Calculated properties

Compound; Space group; Case; Functional; Theoretical band gap [eV]; experiment
monoclinic ordered In0.25Ga0.75As0.75Sb0.25; Pm; -; HSE06 hybrid DFT; 0.2; -
HfSiC2; Cm; -; CAM-B3LYP; 4.7; -
trigonal Cs2NaTa3O9; P-3m1; -; HISS+SOC; 3.7; -
hexagonal Ti3AsN; P63/mmc; -; r2SCAN meta-GGA; 0.0; -
SnAgIn; P4/nmm; -; r2SCAN meta-GGA; 0.0; -
orthorhombic YBi3O4Se2; Amm2; -; HSE06 hybrid DFT; 2.1; -
Fe3Ga; Immm; +2% uniaxial strain along [010], other dimensions held; GGA-PBEsol; 0.0; -
Heusler TiFe2Sn; Fm-3m; -; WC; 0.0; -
trigonal RbInW2O8; P-3m1; -; GGA-PBEsol; 4.6; -
Hg3CdSeTe3; Pmm2; on the lattice of Hg3ZnSeTe3; HSE06 hybrid DFT; 0.3; -
tetragonal ordered GaMo0.5W0.5O4F; P-4m2; +1.6% uniaxial deformation along [100]; DSH; 6.7; -
orthorhombic Mo3Ag; Immm; -; SG4; 0.0; -
Al3Rh3NiPd2Zn3; Imm2; -; HSE06 hybrid DFT; 0.0; -
tetragonal ZrAgGa2; P4/mmm; (001)-plane biaxial strain: +3%, cell clamped out of plane; HSE06 hybrid DFT; 0.0; -
rhombohedral Ag5H4F; R-3m; -; r2SCAN meta-GGA; 0.4; -
tetragonal MgNaAgSnS4; I-4; +0.8% uniaxial deformation along [001]; HSE06 hybrid DFT; 2.6; -
tetragonal AuCu2PS4; I-42m; -; r2SCAN meta-GGA; 1.1; -
tetragonal ZrNbRu; I4mm; constrained to the TaNbRu lattice; r2SCAN meta-GGA; 0.0; -
Zn3Mg2STe4; R3m; on the lattice of Cd3Mg2STe4; r²SCANh; 1.3; -
rhombohedral MoB3 (molybdenum triboride); R-3m; (0001) in-plane biaxial strain of +0.8%; r2SCAN meta-GGA; 0.0; -
cubic ordered ZnS0.25Se0.75; P-43m; -; HSE06 hybrid DFT; 2.6; -
orthorhombic YGa2AlN4; Pmm2; -; HSE06 hybrid DFT; 2.8; -
RhCu2Ga; P4/mmm; +1% uniaxial strain along [110]; DFT-LDA; 0.0; -
LiNbO3-type MgTiO3; R3c; -; DD-r²SCANH; 5.6; MgTiO3 (geikielite, R-3): band gap 3.7 eV
triclinic ordered Mg0.25Zn0.75GeAs2; P1; -; HISS; 1.5; -
triclinic ordered In1.25Ga0.25Al0.5O3; P1; (100) in-plane biaxial strain of +1%; DFT-LDA; 1.7; -
orthorhombic AgCuAl2; Pmm2; constrained to the AgCuZn2 lattice; HSE06 hybrid DFT; 0.0; -
monoclinic BiSbTe5; Cm; -3% uniaxial deformation along [010]; HSE06+D3(BJ); 0.9; -
monoclinic Pd3PtGe4; Pm; -; HSE06 hybrid DFT; 0.0; -
monoclinic PbCdSn2Se4; C2/m; -; r2SCAN meta-GGA; 0.6; -
TiSi4TaC6; P3m1; +2.4% biaxial strain in the (10-10) plane, other dimensions held; N12; 0.0; -
cubic LiTaIrIn; F-43m; constrained to the LiTaIrAl lattice; r²SCAN50; 3.8; -